Computed values

An aluminum atom occupying a selenium lattice site in CdK2O6Se2 (#166) (1 in 8) was studied in DFT (PBEsol), where its total magnetic moment per cell equals 1 μB and its maximum local spin moment equals 0.155 μB. Ga substituting for Cd in spinel CdAl2O4 (Fd-3m) (1 in 8) was studied in DFT-LDA (remark: doubtful), where its total magnetic moment per cell equals 0.000 μB and its maximum local spin moment equals 0.000 μB. A chlorine atom occupying a selenium lattice site (site 2 of 3) in SSe3W2 (#156) (1 in 12) was studied in DFT-LDA (remark: doubtful), where its total magnetic moment per cell equals 0.115 μB and its maximum local spin moment equals 0.016 μB. Within DFT (PBEsol), a lead atom occupying an aluminum lattice site in lithium metaaluminate (#156) (1 in 9) is found to have a total magnetic moment per cell of 1 μB and a maximum local spin moment of 0.170 μB. Within r2SCAN meta-GGA, a neutral boron-on-arsenic antisite in cristobalite-type boron arsenate (#82) (30-atom cell) is found to have a total magnetic moment per cell of 2 μB and a maximum local spin moment of 0.410 μB. Within DFT (PBEsol), a boron atom occupying a silicon lattice site (site 2 of 2) in alpha-silicon nitride (#159) (1 in 12) (remark: doubtful) is found to have a total magnetic moment per cell of 0.454 μB and a maximum local spin moment of 0.064 μB. Within DFT (PBEsol), an indium atom occupying a titanium lattice site in lithium orthotitanate (#63) (1 in 4) is found to have a total magnetic moment per cell of 1 μB and a maximum local spin moment of 0.188 μB. Within vdW-DF-cx, a nitrogen atom occupying an oxygen lattice site (site 2 of 3) in tungstic oxide (#14) (4.17% N) is found to have a total magnetic moment per cell of 1 μB and a maximum local spin moment of 0.648 μB.